First-principles data

At the r²SCAN on HSE06 geometries level, a complex of substitutional Hf on the Si site and substitutional Hf on the Si site in α-quartz SiO2 (charge -1, spin 1/2, about C1 symmetry, nucleus: O with 1 Si at 1.59 Å and 1 Hf at 1.96 Å, 4.62 Å from the atom with the most spin) (remark: in a test radical the isotropic part was over 25% off the all-electron value) shows a ¹⁷O hyperfine coupling (A_xx + A_yy + A_zz)/3 of -25.0 MHz and a ¹⁷O anisotropic hfi parameter (A∥ − a)/2 of -3.45 MHz.

At the r²SCAN+rVV10 level, a 3-atom zinc cluster on the bare (001) face of β-Mo2N (lowest-lying isomer found, unreacted with the support) (remark: this method missed its lab check; the slab's magnetism may be an artefact; a cluster changed between flat and heaped in this method) shows a binding energy per atom relative to isolated adatoms (positive = bound) of 0.01 eV, an energy required to detach a single atom from the cluster onto the bare surface as an isolated adatom of 0.42 eV, an excess energy per atom relative to the bulk metal of -0.12 eV and a binding energy per atom relative to free atoms (positive = bound) of 1.81 eV.